Computed values

compound	system	theory	remark	total electron-impact ionization cross section at 10 eV [Å²]	total electron-impact ionization cross section at 12 eV [Å²]	total electron-impact ionization cross section at 15 eV [Å²]	total electron-impact ionization cross section at 20 eV [Å²]	total electron-impact ionization cross section at 30 eV [Å²]	total electron-impact ionization cross section at 50 eV [Å²]
gaseous Ti(MeCp)Br3	name: tribromo(methylcyclopentadienyl)titanium	binary-encounter-Bethe (BEB) theory on Hartree-Fock orbitals with an ωB97M-V threshold	not checked against measurements; Hartree-Fock's electronic state may differ from DFT's	0.255	1.34	4.96	11.2	19.5	26.0
gaseous MoBr3	name: molybdenum tribromide	binary-encounter-Bethe (BEB) theory on Hartree-Fock orbitals with an ωB97M-V threshold	not checked against measurements; Hartree-Fock's electronic state may differ from DFT's	0.168	0.583	3.00	7.21	12.0	15.4